At the DFT (r2SCAN) level, BaZn₂Sn [R3̄m] shows a ΔEf of -0.29 eV atom⁻¹.
At the r2SCAN+SOC level, Ti₂Hf₅C₇ [R3m] (remark: doubtful: it includes the strain energy of another functional's geometry) shows a ΔEf of -0.51 eV atom⁻¹.
At the DFT (r2SCAN) level, zinc peroxide (ZnO₂) [Pa3̄] shows a ΔEf of -0.88 eV atom⁻¹. When it is measured, the formation enthalpy is -300 kJ/mol, or -1.04 eV/atom.
At the r2SCAN+SOC level, LiAcPH [P4/nmm] (remark: doubtful: it includes the strain energy of another functional's geometry) shows a ΔEf of -1.11 eV atom⁻¹.
According to DFT (r2SCAN), Rh4As4SeS3 [R3] has a ΔEf of -0.72 eV atom⁻¹.
According to rev-vdW-DF2, Ni₆AlAs [P4/mmm] has a ΔEf of -0.34 eV atom⁻¹.
At the r2SCAN+rVV10 level, Zn₈SeTe₇ [P3m1] shows a ΔEf of -0.55 eV atom⁻¹.
At the LAK level, ScAlN₂ [Pmmm] (remark: doubtful: it includes the strain energy of another functional's geometry) shows a ΔEf of -1.62 eV atom⁻¹.